DFT results

formula	symmetry	method	remark	result	measured
monoclinic intermetallic MnNi	C2/m, #12	r²SCAN+rVV10	-	largest atomic magnetic moment 3.37 μB; magnetisation μ_0M 0.00 T; magnitude of the spin polarization at the Fermi level 0.0 %; min(E_non-FM) − E_FM -233 meV per magnetic atom	-
orthorhombic gadolinium cobalt oxide GdCoO₃	Pnma, #62	r2SCAN meta-GGA	-	largest atomic magnetic moment 6.85 μB; magnetisation μ_0M 1.55 T; min(E_non-FM) − E_FM 1 meV per magnetic atom	-
monoclinic dysprosium cobalt chromium oxide Dy₂CoCrO₆	P2₁/c, #14	r2SCAN meta-GGA	4f moments left out	largest atomic magnetic moment 2.32 μB; magnetisation μ_0M 0.00 T; min(E_non-FM) − E_FM -36.8 meV per magnetic atom	-
UOsB4	Pbam	r2SCAN meta-GGA	the magnetic order is undecided	largest atomic magnetic moment 1.52 μB; magnetisation μ_0M 0.00 T; magnitude of the spin polarization at the Fermi level 0.0 %; min(E_non-FM) − E_FM -8 meV per magnetic atom	-
monoclinic lithium nickel tin oxide Li₂NiSnO₄	P2/m, #10	r²SCAN+U	-	largest atomic magnetic moment 1.69 μB; magnetisation μ_0M 0.00 T; min(E_non-FM) − E_FM -3 meV per magnetic atom	-
cubic copper ferrite	-	r2SCAN meta-GGA	the magnetic order is undecided	largest atomic magnetic moment 3.83 μB; magnetisation μ_0M 0.16 T; magnitude of the spin polarization at the Fermi level 85 %; min(E_non-FM) − E_FM -31 meV per magnetic atom	saturation magnetisation 0.17 T (spinel, 293 K)
monoclinic strontium copper chromium fluoride SrCuCrF₇	C2/c, #15	HSE06 hybrid DFT	-	largest atomic magnetic moment 2.39 μB; magnetisation μ_0M 0.00 T; min(E_non-FM) − E_FM -6 meV per magnetic atom	-
hexagonal lanthanum lead iodide La₅Pb₃I	P6₃/mcm, #193	r2SCAN meta-GGA	-	largest atomic magnetic moment 0.35 μB; magnetisation μ_0M 0.08 T; magnitude of the spin polarization at the Fermi level 93 %; min(E_non-FM) − E_FM 29 meV per magnetic atom	-
orthorhombic lithium manganese oxide LiMn₃O₄	Immm, #71	r²SCAN+U	the magnetic order is undecided	largest atomic magnetic moment 4.07 μB; magnetisation μ_0M 0.00 T; magnitude of the spin polarization at the Fermi level 0.0 %; min(E_non-FM) − E_FM -43 meV per magnetic atom	-
tetragonal neptunium cobalt boride NpCoB₄	I4/mmm, #139	r2SCAN meta-GGA	-	largest atomic magnetic moment 3.19 μB; magnetisation μ_0M 0.00 T; magnitude of the spin polarization at the Fermi level 0.0 %; min(E_non-FM) − E_FM -18 meV per magnetic atom	-
tetragonal lithium barium nickel oxide LiBa₂NiO₄	I4̄, #82	r²SCAN+U	-	largest atomic magnetic moment 1.88 μB; magnetisation μ_0M 0.29 T; min(E_non-FM) − E_FM 5 meV per magnetic atom	-
monoclinic rubidium iron telluride Rb₂Fe₃Te₄	P2, #3	r²SCAN+rVV10	-	largest atomic magnetic moment 3.34 μB; magnetisation μ_0M 0.00 T; min(E_non-FM) − E_FM -139.1 meV per magnetic atom	-
1T-Li₂MnO₂	-	r2SCAN meta-GGA	-	largest atomic magnetic moment 4.22 μB; magnetisation μ_0M 0.00 T; min(E_non-FM) − E_FM -32 meV per magnetic atom	-
tetragonal scandium nickel iridium boride Sc₂NiIr₅B	I4mm, #107	r2SCAN meta-GGA	-	largest atomic magnetic moment 0.59 μB; magnetisation μ_0M 0.08 T; magnitude of the spin polarization at the Fermi level 6 %; min(E_non-FM) − E_FM 29 meV per magnetic atom	-
orthorhombic strontium cobalt titanium oxide Sr₂CoTi₂O₇	Cmcm, #63	r²SCAN+U	-	largest atomic magnetic moment 0.94 μB; magnetisation μ_0M 0.00 T; min(E_non-FM) − E_FM -4.3 meV per magnetic atom	-
orthorhombic barium calcium technetium oxide BaCaTc₂O₆	Cmcm, #63	r2SCAN meta-GGA	-	largest atomic magnetic moment 1.48 μB; magnetisation μ_0M 0.00 T; min(E_non-FM) − E_FM -339 meV per magnetic atom	-